First-principles data

crystal & system & functional & ground-state partial charge on phosphorus from Bader analysis [e] & Bader charge difference Δq of P (defective minus pristine crystal) [e] \\
\hline
InP (indium(III) phosphide) & complex formed by Mg substituting for In and O substituting for P, charge 0, atom: P with 3 In at 2.53 to 2.56 Å and 1 Mg at 2.57 Å, 2.6 Å from the defect & r2SCAN meta-GGA & -1.03 & -0.21 \\